Compound; Symmetry; Theory; Calculated Eg (direct) [eV]
BaGa2Sb2O7; R32; HSE06; 4.65